Computed values

Within r2SCAN+rVV10, a surface Hf atom (bonded to 7 O, and to F of the adsorbate; 4.5 Å below the adsorbate-free surface's top heavy atom) beside reacted ClF3 (split into ClF2 (on Hf) and F (on Hf)) on amorphous HfO2 surface at a coverage of 6.7 F atoms per nm² (surface concentration Γ = 0.84 nm⁻²) (remark: one small patch, and a learned potential made the glass; the surface is metastable, as it has a lower form; other products may be lower) is found to have a Hf-O bond length (min) of 2.02 Å, a d_max(Hf–O) of 2.41 Å and a hafnium–fluorine bond distance to the adsorbate of 2.20 Å.